Calculated properties

[r2SCAN] monoclinic C3N6Y2 (C2/m), Y-site Mn, 1/6 substitution: net spin magnetic moment per cell = 4 μ_B, largest atomic spin magnetic moment = 3.752 μ_B
[PBEsol] tungsten trioxide (WO3) (P6_3/mcm), point defect N_O (next to 1 W), 1 in 18: net spin magnetic moment per cell = 1 μ_B, largest atomic spin magnetic moment = 0.503 μ_B
[vdW-DF-C09] chalcopyrite copper aluminum diselenide, point defect Ni_Cu, 1 in 16: net spin magnetic moment per cell = 1 μ_B, largest atomic spin magnetic moment = 0.784 μ_B
[PBEsol] HfPt2S3Se3 (P3m1), point defect Sb_Se (site 2 of 3), 1 in 12 (remark: doubtful): net spin magnetic moment per cell = 0.333 μ_B, largest atomic spin magnetic moment = 0.148 μ_B
[HLE17] KPO2H2 (C2/c), point defect V_H^{0}, 24-atom cell: net spin magnetic moment per cell = 1 μ_B
[r2SCAN] SrHOBr (P6_3mc), point defect N_O, 1 in 8: net spin magnetic moment per cell = 1 μ_B
[SOGGA11] molybdenum trioxide-II (P2_1/m), point defect Bi_Mo, 1 in 8: net spin magnetic moment per cell = 1 μ_B, largest atomic spin magnetic moment = 0.738 μ_B
[PBEsol] boron oxide-II, point defect H_O (3-fold site), 1 in 18: net spin magnetic moment per cell = 1 μ_B, largest atomic spin magnetic moment = 0.096 μ_B
[PBEsol] α-PbO2-type tin dioxide (Pbcn), point defect Cd_Sn, 1 in 8: net spin magnetic moment per cell = 2 μ_B, largest atomic spin magnetic moment = 0.249 μ_B
[r2SCAN] Y2Cu2O5 (Pnma), point defect Li_Cu (4-fold site), 1 in 8 (remark: doubtful): net spin magnetic moment per cell = 1.983 μ_B, largest atomic spin magnetic moment = 0.551 μ_B
[HSE06] Mn2Rh6B (Fm-3m), point defect B_i^{0}, 36-atom cell (remark: doubtful): net spin magnetic moment per cell = 36.87 μ_B
[r2SCAN+D3(BJ)-ATM] Cd5Zn3Se6Te2 (R3m), point defect Cu_Zn (site 1 of 3), 1 in 9 (remark: doubtful: the moment doesn't fit the electron count, so bands are partly filled on this k-mesh): net spin magnetic moment per cell = 0.555 μ_B, largest atomic spin magnetic moment = 0.115 μ_B
[r2SCAN+rVV10] epsilon-indium monoselenide, point defect Sc_Se (site 2 of 2), 1 in 16 (remark: doubtful: the moment doesn't fit the electron count, so bands are partly filled on this k-mesh): net spin magnetic moment per cell = 0.558 μ_B, largest atomic spin magnetic moment = 0.325 μ_B
[LDA] Ru2CoAl3 (P4/nmm), point defect Ru_Al^{0} (8-fold site), 24-atom cell (remark: doubtful): net spin magnetic moment per cell = 0.902 μ_B
[r2SCAN] delafossite YCuO2 (R-3m), point defect Nb_Cu, 14.3% Nb: net spin magnetic moment per cell = 2 μ_B
[HSE03] Ag2IrF6 (P-31m), point defect Pb_Ag, 8.33% Pb: net spin magnetic moment per cell = 5 μ_B, largest atomic spin magnetic moment = 0.514 μ_B